Computed values

Ti diffusion along the Σ13 (431)[-111] symmetric tilt grain boundary in bcc Mo; DFT (PBEsol) (remark: the same calculation in r2SCAN missed its lab check); segregation energy, E_seg, with respect to the most stable bulk site in Mo (negative for attraction) -0.01 eV